We ran hybrid DFT (HSE06) on Ce2Ge3O9 (space group P-1) and found that its calculated band gap is 2.89 eV.

We ran hybrid DFT (HSE06) on KTl2UCl8 (space group P2/m) and found that its calculated band gap is 1.92 eV.

When SrCa2NpN4 (space group Imma) is calculated with hybrid DFT (HSE06), the calculated band gap is 2.05 eV.

We ran DFT (r2SCAN) on YMnRuGe2 (space group I-4m2) and found that its calculated band gap is 0.00 eV.

We ran hybrid DFT (HSE06) on Rb3Rh2O6 (space group R-3) and found that its calculated band gap is 0.45 eV.

When Sr4PbO6 (space group R-3c) is calculated with hybrid DFT (HSE06), the calculated band gap is 3.45 eV.

We ran hybrid DFT (HSE06) on Ag3MgF6 (space group P21/c) and found that its calculated band gap is 1.60 eV.

When Ba2SiO4 (barium orthosilicate) (space group P21/m) is calculated with hybrid DFT (HSE06), the calculated band gap is 6.13 eV.

We ran r²SCAN+rVV10 on La6PtP2S3 (space group C2/m) and found that its calculated band gap is 0.00 eV.

We ran r²SCAN+U on YCu3O4 (space group Pm-3n) and found that its calculated band gap is 0.00 eV.

When Tl2UPu2S6 (space group C2/m) is calculated with hybrid DFT (HSE06), the calculated band gap is 2.06 eV.

When Y2Te3 (yttrium sesquitelluride) (space group P21/m) is calculated with hybrid DFT (HSE06), the calculated band gap is 1.38 eV.

We ran hybrid DFT (HSE06) on FeSbAs (space group P21/c) and found that its calculated band gap is 0.00 eV.

When KTlHgS2 (space group P2/c) is calculated with hybrid DFT (HSE06), the calculated band gap is 2.08 eV.

We ran r²SCAN+U on FrCuVF6 (space group Imma) and found that its calculated band gap is 0.42 eV.

We ran hybrid DFT (HSE06) on KRuF6 (potassium hexafluororuthenate(V)) (space group R-3m) and found that its calculated band gap is 3.91 eV.

When Cs2ZnP2Se6 (space group P-1) is calculated with hybrid DFT (HSE06), the calculated band gap is 2.88 eV.

We ran hybrid DFT (HSE06) on BaHgMnBr4 (space group P21/m) and found that its calculated band gap is 3.81 eV.

We ran hybrid DFT (HSE06) on KTl2GaF6 (space group Fm-3m) and found that its calculated band gap is 5.89 eV.

When SrCuAlS3 (space group P21/m) is calculated with DFT (r2SCAN), the calculated band gap is 1.49 eV.

When Li4CoPoO6 (space group C2) is calculated with r²SCAN+U, the calculated band gap is 1.26 eV.

When Na5CaTaP4 (space group Cc) is calculated with hybrid DFT (HSE06), the calculated band gap is 2.09 eV.

We ran hybrid DFT (HSE06) on NiRu3As8 (space group P2/m) and found that its calculated band gap is 0.00 eV.

When Ba4Sn2O (space group P21/m) is calculated with hybrid DFT (HSE06), the calculated band gap is 0.00 eV.